1. a-InGaZnO4 (low density, 4.75 g/cc), In atom (with a share of the trapped electrons; neighbours O at 2.20, 2.22 and 2.22 Å; nearest metal In at 3.24 Å; 2.84 Å from the defect) at interstitial H (charge -1; as a hydroxyl; nearest metals Zn at 2.6 Å, In at 2.8 Å, In at 2.8 Å, Zn at 2.9 Å and Zn at 3.1 Å): HSE06 ΔSCF on r2SCAN geometries (remark: not checked against measurements; a learned potential made the glass; it may ionize in a larger cell; metals trap two of the electrons, and in HSE06 such forms are almost never as stable as charge +1; without the cell's charged background, about 0.2 eV higher per unit of positive charge) In 3d chemical shift in binding energy, referenced to the average of all In sites in the defect-free film -1.74 eV